{"formula": "SnSiBi₂Te₆", "sg": "P31m", "xc": "LDA", "remark": "doubtful: it includes the strain energy of another functional's geometry", "ΔEf [eV/atom]": -0.11}
{"formula": "La2Ru3CoGa4", "sg": "P-4m2", "case": "neutral Ru vacancy (site 1 of 3), 30-atom cell, from the pure elements", "xc": "r2SCAN+rVV10", "energy of formation [eV]": 0.41}